First-principles data

At the rev-vdW-DF2 level, the CCCHCHO + O → CCCHCO + OH reaction with all species adsorbed on Ir(100) (remark: this method missed its lab check) shows an energy barrier measured from the isolated adsorbed reactants of 1.38 eV.

According to optB88-vdW//rev-vdW-DF2, the reaction Ru(CH2CHCHCH2)(PhEt)* + O* → Ru(CH2CHCHCH)(PhEt)* + OH* on Ru(0001) precovered with 5.0 O per nm² (1.59 nm² cell, PhEt: ethylbenzene) (remark: the same calculation in rev-vdW-DF2 missed its lab check on clean surfaces' barriers; a pose with a barely broken bond is lower; an adsorbed state may be short-lived) has an energy barrier measured from the isolated adsorbed reactants of 1.44 eV.

According to rev-vdW-DF2, the reaction Rh(acac)* + O* → Rh(CH3C(O)CHC(CH2)O)* + OH* on Rh(100) (acac: acetylacetonate) (remark: this method missed its lab check) has an energy barrier measured from the isolated adsorbed reactants of 1.09 eV.